DFT results

formula & system & functional & remark & result \\
\hline
substrate-free HfO₂ film 10 cation layers thick, cut parallel to the (100) plane of the tetragonal P42/nmc crystal & 3.6 x 3.6 x 5.2 Å reference cell for hkl, uncovered surfaces & r2SCAN+rVV10 & not checked against measurements; it may have no barrier to the lower form; only metastable & specific surface energy (mean of both faces) 1.98 J/m^2; energy above the bulk monoclinic (P21/c) polymorph 581.6 meV per cation; ΔE above the lowest-energy configuration found for the same film 70 meV per cation; vacuum-level difference ΔE_vac between the two sides (absolute value) 0.00 eV \\
unsupported 4-cation-layer slab model of the rutile (P42/mnm) TiO₂ (110) surface & 2×1 slab, +2 O (as peroxide) per surface per 38 Å² cell & r2SCAN+rVV10 & not checked against measurements & specific surface energy (mean of both faces, relative to the crystal and free O2 at 0 K) 1.57 J/m^2; energy change on O₂ uptake by the bare film to form peroxide, per oxygen atom added (negative if favored) 0.879 eV; vacuum-level difference ΔE_vac between the two sides (absolute value) 0.00 eV; ΔIP vs. bare film (bulk VBM reference, mean of both surfaces) 0.27 eV \\